Simulation summary

formula, system, method, remark, result
Ga-Zn-O in the amorphous phase (Ga:Zn at. ratio 1:1), "Zn atom (bonded to 4 O; 3.30 Å from the defect) at an O vacancy (charge +2; the missing O was bonded to 2 Ga and 1 Zn; nearest metals Zn at 2.0 Å, Ga at 2.2 Å, Ga at 2.9 Å, Zn at 3.3 Å and Ga at 3.5 Å)", r²SCAN, such values missed their lab check; a learned potential made the glass, quadrupole coupling C_Q of ⁶⁷Zn 24.8 MHz; field-gradient asymmetry η 0.40
amorphous oxide with a metal composition of In:Ga:Zn = 1:3:6, "Zn atom (bonded to 4 O; 3.70 Å from the defect) at interstitial H (charge -1; as H on metal; nearest metals Zn at 1.6 Å, Zn at 1.7 Å, Zn at 2.8 Å, Zn at 2.8 Å and Ga at 2.9 Å)", LAK on r2SCAN geometries, such values missed their lab check; a learned potential made the glass; usually not the lowest form at this charge; includes a lasting rearrangement of the glass, quadrupole coupling C_Q of ⁶⁷Zn -14.3 MHz
In-Zn-O in the amorphous phase (In:Zn at. ratio 5:1), "Zn atom (bonded to 4 O; 2.53 Å from the defect) at interstitial H (charge +1; as a hydroxyl; nearest metals Zn at 2.5 Å, In at 2.6 Å, In at 2.7 Å, In at 2.9 Å and In at 3.1 Å)", HSE06 on r2SCAN geometries, such values missed their lab check; a learned potential made the glass, quadrupole coupling C_Q of ⁶⁷Zn 36.7 MHz
amorphous In-Zn oxide (In:Zn = 1:5), "Zn atom (bonded to 4 O; 2.92 Å from the defect) at interstitial H (charge +1; as a hydroxyl; nearest metals Zn at 2.3 Å, Zn at 2.3 Å, Zn at 2.6 Å, Zn at 2.6 Å and Zn at 2.7 Å)", HSE06 on r2SCAN geometries, such values missed their lab check; a learned potential made the glass, quadrupole coupling C_Q of ⁶⁷Zn 34.7 MHz
In-Zn-O in the amorphous phase (In:Zn at. ratio 1:3), "Zn atom (bonded to 4 O; 2.30 Å from the defect) at interstitial H (charge +1; as a hydroxyl; nearest metals Zn at 2.2 Å, Zn at 2.3 Å, Zn at 2.5 Å, Zn at 2.7 Å and Zn at 2.7 Å)", LAK on r2SCAN geometries, "such values missed their lab check; a learned potential made the glass; the sign means little, as η is near 1", quadrupole coupling C_Q of ⁶⁷Zn -17.1 MHz
amorphous In-Ga-Zn oxide (In:Ga:Zn = 1:3:2), "Zn atom (bonded to 5 O at 1.95 to 2.32 Å), defect-free, quenched sample 6", r²SCAN, such values missed their lab check; a learned potential made the glass, quadrupole coupling C_Q of ⁶⁷Zn -22.6 MHz; field-gradient asymmetry η 0.33
amorphous In-Zn oxide (In:Zn = 1:1), "Zn atom (bonded to 5 O; 3.96 Å from the defect) at an O vacancy with one H 2.3 Å away (charge -1; as H on metal; the missing O was bonded to 1 In and 3 Zn; the metals nearest to the vacant site are In at 1.5 Å, Zn at 1.7 Å, Zn at 1.9 Å, Zn at 2.4 Å and Zn at 3.4 Å)", HSE06 on r2SCAN geometries, "such values missed their lab check; a learned potential made the glass; it may ionize in a larger cell; metals trap two of the electrons, and in HSE06 such forms are almost never as stable as charge +1; the sign means little, as η is near 1", quadrupole coupling C_Q of ⁶⁷Zn -20.6 MHz
amorphous oxide with a metal composition of In:Ga:Zn = 1:2:1, "Zn atom (neighbours O at 1.85, 1.88, 2.13 and 2.25 Å; nearest metal Ga at 3.03 Å; 2.21 Å from the defect) at an O vacancy (charge +2; the missing O was bonded to 2 Ga and 2 Zn; nearest metals Ga at 2.1 Å, Zn at 2.2 Å, Zn at 2.5 Å, Ga at 2.6 Å and Ga at 3.4 Å)", HSE06 on r2SCAN geometries, "such values missed their lab check; a learned potential made the glass; the sign means little, as η is near 1", quadrupole coupling C_Q of ⁶⁷Zn -48.3 MHz; field-gradient asymmetry η 0.96
amorphous Ga-Zn oxide (Ga:Zn = 1:2), "Zn atom (bonded to 4 O at 1.92 to 2.09 Å), defect-free, quenched sample 5", r²SCAN, such values missed their lab check; a learned potential made the glass, quadrupole coupling C_Q of ⁶⁷Zn 17.2 MHz; field-gradient asymmetry η 0.52
In-Zn-O in the amorphous phase (In:Zn at. ratio 1:2), "Zn atom (bonded to 4 O at 1.86 to 2.03 Å), melt-quench model no. 6, without defects", HSE06 on r2SCAN geometries, such values missed their lab check; a learned potential made the glass, quadrupole coupling C_Q of ⁶⁷Zn 29.8 MHz
amorphous oxide with a metal composition of In:Ga:Zn = 2:1:3, "Zn atom (bonded to 4 O at 1.93 to 2.04 Å), melt-quench model no. 6, without defects", r²SCAN, "such values missed their lab check; a learned potential made the glass; the sign means little, as η is near 1", quadrupole coupling C_Q of ⁶⁷Zn 25.3 MHz; field-gradient asymmetry η 0.94
amorphous-phase InGaZnO4, "Zn atom (bonded to 5 O; 3.21 Å from the defect) at an O vacancy holding one H (charge -1; as H on metal; the missing O was bonded to 1 In, 2 Ga and 1 Zn; nearest metals Ga at 1.5 Å, Zn at 1.7 Å, In at 2.4 Å, Ga at 2.5 Å and Ga at 2.9 Å)", HSE06 on r2SCAN geometries, "such values missed their lab check; a learned potential made the glass; it may ionize in a larger cell; metals trap two of the electrons, and in HSE06 such forms are almost never as stable as charge +1", quadrupole coupling C_Q of ⁶⁷Zn 17.1 MHz
Ga-Zn-O in the amorphous phase (Ga:Zn at. ratio 2:1), "Zn atom (bonded to 3 O and 1 H; to 4 O without the defect; 1.65 Å from the defect) at an O vacancy holding one H (charge -1; as H on metal; the missing O was bonded to 2 Ga and 1 Zn; nearest metals Zn at 1.8 Å, Ga at 1.8 Å, Ga at 2.4 Å, Ga at 3.0 Å and Ga at 3.2 Å)", LAK on r2SCAN geometries, "such values missed their lab check; a learned potential made the glass; it may ionize in a larger cell; metals trap two of the electrons; the sign means little, as η is near 1", quadrupole coupling C_Q of ⁶⁷Zn 13.5 MHz
In-Zn-O in the amorphous phase (In:Zn at. ratio 2:1), "Zn atom (bonded to 4 O at 1.94 to 2.00 Å), melt-quench model no. 7, without defects", HSE06 on r2SCAN geometries, "such values missed their lab check; a learned potential made the glass; the sign means little, as η is near 1", quadrupole coupling C_Q of ⁶⁷Zn 16.5 MHz
amorphous oxide with a metal composition of In:Ga:Zn = 2:3:1, "Zn atom (bonded to 5 O at 2.01 to 2.19 Å), melt-quench model no. 3, without defects", HSE06 on r2SCAN geometries, such values missed their lab check; a learned potential made the glass, quadrupole coupling C_Q of ⁶⁷Zn -9.4 MHz
amorphous oxide with a metal composition of In:Ga:Zn = 3:2:1, "Zn atom (bonded to 4 O; to 5 O without the defect; 3.80 Å from the defect) at an O vacancy holding one H (charge -1; as H on metal; the missing O was bonded to 1 In, 2 Ga and 1 Zn; nearest metals Ga at 1.8 Å, Ga at 2.2 Å, In at 2.5 Å, Ga at 3.0 Å and Zn at 3.2 Å)", LAK on r2SCAN geometries, "such values missed their lab check; a learned potential made the glass; it may ionize in a larger cell; metals trap two of the electrons, and in HSE06 such forms are almost never as stable as charge +1; includes a lasting rearrangement of the glass; the sign means little, as η is near 1", quadrupole coupling C_Q of ⁶⁷Zn 22.3 MHz
amorphous Ga-Zn oxide (Ga:Zn = 1:5), "Zn atom (bonded to 4 O; 3.53 Å from the defect) at an O vacancy (charge +2; the missing O was bonded to 2 Ga and 1 Zn; nearest metals Ga at 1.9 Å, Zn at 2.2 Å, Zn at 3.3 Å, Zn at 3.5 Å and Zn at 3.5 Å)", r²SCAN, "such values missed their lab check; a learned potential made the glass; includes a lasting rearrangement of the glass; the sign means little, as η is near 1", quadrupole coupling C_Q of ⁶⁷Zn -21.9 MHz; field-gradient asymmetry η 0.95
amorphous oxide with a metal composition of In:Ga:Zn = 5:1:3, "Zn atom (bonded to 5 O; 3.49 Å from the defect) at an O vacancy (charge 0; the missing O was bonded to 2 In and 2 Zn; nearest metals Zn at 1.5 Å, In at 1.9 Å, In at 2.0 Å, Zn at 2.9 Å and Zn at 3.5 Å)", r²SCAN, such values missed their lab check; a learned potential made the glass; the structure isn't a minimum in HSE06, quadrupole coupling C_Q of ⁶⁷Zn 18.3 MHz; field-gradient asymmetry η 0.53
amorphous In-Ga-Zn oxide (In:Ga:Zn = 1:1:4), "Zn atom (bonded to 4 O at 1.88 to 2.00 Å), defect-free, quenched sample 6", HSE06 on r2SCAN geometries, such values missed their lab check; a learned potential made the glass, quadrupole coupling C_Q of ⁶⁷Zn -18.2 MHz
amorphous oxide with a metal composition of In:Ga:Zn = 2:1:2, "Zn atom (bonded to 4 O; 3.93 Å from the defect) at an O vacancy holding one H (charge -1; as H on metal; the missing O was bonded to 2 In and 2 Zn; nearest metals In at 2.0 Å, Zn at 2.0 Å, In at 2.1 Å, Zn at 2.3 Å and Ga at 3.4 Å)", LAK on r2SCAN geometries, "such values missed their lab check; a learned potential made the glass; it may ionize in a larger cell; metals trap two of the electrons, and in HSE06 such forms are almost never as stable as charge +1", quadrupole coupling C_Q of ⁶⁷Zn -16.2 MHz
Ga-Zn-O in the amorphous phase (Ga:Zn at. ratio 5:1), "Zn atom (bonded to 4 O; 2.71 Å from the defect) at an O vacancy holding two H (charge 0; as two H on metals; the missing O was bonded to 3 Ga; nearest metals Ga at 1.7 Å, Ga at 1.9 Å, Ga at 2.1 Å, Zn at 2.9 Å and Ga at 3.0 Å)", LAK on r2SCAN geometries, such values missed their lab check; a learned potential made the glass, quadrupole coupling C_Q of ⁶⁷Zn -14.6 MHz
amorphous oxide with a metal composition of In:Ga:Zn = 3:1:1, "Zn atom (bonded to 4 O; to 3 O without the defect; 3.68 Å from the defect) at an O vacancy holding two H (charge 0; as two H on metals; the missing O was bonded to 3 In and 1 Zn; nearest metals In at 2.1 Å, In at 2.1 Å, Zn at 2.3 Å, In at 2.5 Å and Zn at 2.9 Å)", r²SCAN, such values missed their lab check; a learned potential made the glass, quadrupole coupling C_Q of ⁶⁷Zn 38.7 MHz; field-gradient asymmetry η 0.20
amorphous In-Ga-Zn oxide (In:Ga:Zn = 10:1:1), "Zn atom (bonded to 4 O; 2.83 Å from the defect) at an O vacancy with one H 2.7 Å away (charge -1; as H on metal; the missing O was bonded to 3 In; the metals nearest to the vacant site are Ga at 1.6 Å, In at 2.1 Å, In at 2.1 Å, In at 2.2 Å and In at 3.9 Å)", HSE06 on r2SCAN geometries, "such values missed their lab check; a learned potential made the glass; it may ionize in a larger cell; metals trap two of the electrons, and in HSE06 such forms are almost never as stable as charge +1", quadrupole coupling C_Q of ⁶⁷Zn 22.8 MHz
amorphous oxide with a metal composition of In:Ga:Zn = 5:1:6, "Zn atom (bonded to 4 O at 2.00 to 2.07 Å), melt-quench model no. 5, without defects", HSE06 on r2SCAN geometries, such values missed their lab check; a learned potential made the glass, quadrupole coupling C_Q of ⁶⁷Zn 32.0 MHz
amorphous oxide with a metal composition of In:Ga:Zn = 2:1:1, "Zn atom (bonded to 4 O at 1.91 to 2.12 Å), melt-quench model no. 8, without defects", HSE06 on r2SCAN geometries, "such values missed their lab check; a learned potential made the glass; the sign means little, as η is near 1", quadrupole coupling C_Q of ⁶⁷Zn -23.6 MHz